Simulation summary

| compound | symmetry | case | theory | remark | result |
|---|---|---|---|---|---|
| (Al + F)-doped rutile TiO2 (16-f.u. cell, 1 Ti replaced with Al, 1 O replaced with F) | - | most stable arrangement identified, unstressed, Cm (No. 8), ideal rutile frame with a ≤ b, mechanically clamped monodomain at 0 K | r²SCAN+rVV10 with PBEsol's Born charges and ε∞ | this method missed its lab check; the cell is polar, so this may be a frozen ferroelectric's response; undoped rutile TiO2 comes out much too soft | permittivity between fields of ±1 MV/cm (along c) 217; polarization induced by 1 MV/cm (along c, in the stiffer sense) 18.13 μC/cm²; energy density stored at 1 MV/cm (along c, in the stiffer sense) 7.78 J/cm³; polarization induced by 1 MV/cm (along c, in the softer sense) 20.10 μC/cm²; energy density stored at 1 MV/cm (along c, in the softer sense) 8.47 J/cm³ |
| CoSi2(111) (bare, Si-Co-Si termination) | - | surface Si atom (bonded to 3 Co and 3 Si, and to Co of the adsorbate; 0.1 Å above the adsorbate-free surface's top heavy atom) beside reacted Co2(CO)8 (split into 2 × C4CoO4 (on Co and Si)), surface concentration Γ = 0.91 nm⁻² | r²SCAN+rVV10 | other products may be lower | shortest bond length Si-Co 2.24 Å; longest bond length Si-Co 2.31 Å; shortest bond length Si-Si 2.57 Å; longest bond length Si-Si 2.62 Å; bond length Si-Co (to the adsorbate) 2.46 Å |
| reaction Ni(tmeda)Cl2* + H* → Ni(tmeda)Cl* + HCl* on Si-terminated NiSi2(111) | - | tmeda: tetramethylethylenediamine | r²SCAN+rVV10//rev-vdW-DF2 | the same calculation in rev-vdW-DF2 missed its lab check; a lower path, on which other bonds change too, may exist; only an estimate, as no saddle converged; further bonds break past the saddle | activation barrier from the separately adsorbed reactants 1.19 eV |
| gas-phase reaction TeHF → Te + HF | - | - | transition-state theory on ωB97M-V//PBE0-D3(BJ) | not checked against measurements; spin-contaminated; the products need a change of spin | log10 of the high-pressure rate constant in s⁻¹ (200 °C) -7.6; log10 of the high-pressure rate constant in s⁻¹ (300 °C) -3.9; log10 of the high-pressure rate constant in s⁻¹ (400 °C) -1.4 |
| dissociative electron attachment to gas-phase HfCl(NH2)3 yielding Hf(NH2)3⁻ + Cl | - | - | r²SCAN-D4//ωB97X-D3(BJ) | not checked against measurements | thermochemical threshold energy at 0 K 5.39 eV |
| clean Mo(110) surface | - | reaction MoCl5 → MoCl4* + Cl* at a full inhibitor layer of ethanethiol (bound by EtSH → C2H5S* + ½ H2; 5.9 per nm²), 1.54 nm² slab cell, gas phase at 10 Pa | transition-state theory on rev-vdW-DF2//r²SCAN+rVV10 | not checked against measurements; each molecule is taken to wait as the bound ion; from a constrained structure, not a true saddle; the adsorbed precursor is ionized, so this holds only at about one per cell; the inhibitors move aside, over an unknown barrier; the top may be a constrained point on the way into the layer; with estimated vibrations | log10 of the rate constant of the reaction from the adsorbed state in s⁻¹ (400 °C) 0.4 |
| the gas-phase dissociative ionization e⁻ + GaHEt → GaH + C2H5⁺ + 2 e⁻ | - | - | r²SCAN-D4//ωB97X-D3(BJ) | not checked against measurements | thermochemical threshold energy at 0 K 9.58 eV |
| amorphous MoO3 with 4.1 OH per nm² (a model of molybdenum's native oxide) | - | full inhibitor layer of butanal (bound by butanal → C4H8O*), 1.46 nm² cell, 4.8 molecules per nm² | ωB97M-V//r²SCAN+rVV10 | r2SCAN+rVV10 missed its lab check on layers' densities and losses; one patch of a glass that a learned potential made; some protons have moved; this layer may not form | mean reaction energy per molecule -0.56 eV; reaction energy of putting back the most weakly held molecule -0.31 eV |
| polar orthorhombic (Pca21) Hf0.5Zr0.5O2 with Al on 6.25% of the cation sites and W on 3.12% of the cation sites | - | stress-free, one quasi-random Zr15Hf14Al2WO64 cell, single domain, axis 1 the long one and 3 along the polarization as counted from fluorite | DFT-PBEsol | not checked against measurements | piezoelectric constant d33,f of a clamped film (along c) -4.88 pm/V |
| clean Ru(0001) surface | - | reaction HfCp(NMe2)3 → Hf(C5H5)(NMe2)2* + NMe2* (HfCp(NMe2)3 = (cyclopentadienyl)tris(dimethylamido)hafnium) at a full inhibitor layer of trimethylamine (bound by NMe3 → C3H8N* + ½ H2; 3.2 per nm²), less one molecule per cell,, 1.57 nm² slab cell, gas phase at 10 Pa | transition-state theory on optB88-vdW//r²SCAN+rVV10 | not checked against measurements; an unconfirmed saddle; the inhibitors move aside, over an unknown barrier; the product can fall back, so it assumes a further step that takes 1 s; with estimated vibrations | log10 of the net rate per site in s⁻¹, ignoring competing reactions (150 °C) -33.1; log10 of the net rate per site in s⁻¹, ignoring competing reactions (250 °C) -30.7; log10 of the net rate per site in s⁻¹, ignoring competing reactions (350 °C) -29.0 |
| gas-phase dissociative ionization e⁻ + LaH(OMe)2 → LaH(OMe) + OCH3⁺ (rearranged) + 2 e⁻ | - | - | PBE0-D3(BJ)//ωB97X-D3(BJ) | not checked against measurements | thermochemical threshold energy at 0 K 11.91 eV |
| Cu | Fm-3m | Si substituting for Cu at the (111) coherent twin boundary | DFT-r2SCAN | - | Bader charge of Si (on the site nearest the fault plane) 0.09 e; distance from Si to its nearest atom (on the site nearest the fault plane) 2.52 Å; Bader charge of Si (far from the fault) 0.10 e; distance from Si to its nearest atom (far from the fault) 2.52 Å; relaxation volume (far from the fault) 0.8 Å³ |
| β-Si3N4(0001) with surface densities of 6.0 nm⁻² for NH2 and 6.0 nm⁻² for NH | - | band of the rock of CH3 bonded to Si (the 3rd highest in wavenumber of 3 such; 2 modes per cell) at the reacting site after the step N-H* + SiMe3Cl → N-SiMe2Cl* + CH4, simulation cell of 1.5 nm² | DFT-PBEsol | such values missed their lab check in r2SCAN+rVV10; the product may have lower forms | harmonic wavenumber (intensity-weighted mean) 681 cm-1 |
| low quartz (O2Si) | - | Be incorporated on the Si sublattice, net magnetization 1 μB (q = +1), 0 μB (q = 0) | DFT-HSE06 | the same atoms are lower as another defect; the spin is unsure; such values missed their lab check | effective phonon energy (charge +1, along the +1/0 configuration coordinate) 30 meV; relaxation energy (charge 0, from the geometry of charge +1) 1.39 eV; Huang Rhys factor (charge 0, from the geometry of charge +1) 35; effective phonon energy (charge 0, along the +1/0 configuration coordinate) 32 meV; emission width at 0 K (electron capture at charge +1) 0.66 eV |
| the reaction PF2O* → PF2* + O* on Rh(211) | - | - | RPBE//rev-vdW-DF2 | - | activation barrier from the adsorbed reactant 0.96 eV |
| HfZrO4 | Pc | Ga on Hf's site, polar orthorhombic phase, Hf and Zr in alternate (001) planes, charge +1, spin 1, about C1 symmetry, nucleus: Zr with 7 O at 2.02 to 2.35 Å, 2.35 Å from the atom with the most spin | DFT-HSE06 | a lower, rearranged state exists; the isotropic part is numerically unsure by about 3 MHz; the isotropic part lacks core polarization | principal ⁹¹Zr hyperfine value (smallest in size) 4.33 MHz; principal ⁹¹Zr hyperfine value (middle in size) 4.58 MHz; principal ⁹¹Zr hyperfine value (largest in size) 5.11 MHz |